Compound	Symmetry	System	Functional	Remark	Result	experimental value
aluminium nitride	-	+1.2% strain applied along the [11-20] axis	DFT-PBE	-	lowest optical-branch frequency at the BZ center (negative for an imaginary mode) 236.9 cm-1; direction-averaged optical dielectric constant 4.555; isotropically averaged refractive index n(λ → ∞) 2.134	unstrained AlN (P63mc): electronic permittivity 4.6, refractive index 2.1 (infrared)
BaFe2ZrO6	P4/mmm, No. 123	-	DFT-r2SCAN	-	enthalpy of formation -2.23 eV atom⁻¹	-
B3NP2	P3m1, No. 156	-	DFT-PBEsol	-	volume 9.7 Å^3/atom	-
ordered Sc0.75Al0.25N	C2/m, No. 12	+6.75% shear, axes [100] and [010]	DFT-PBE	doubtful: the gap is so narrow that the bands may be inverted	m_h* (harmonic average over directions) 0.424 m₀	-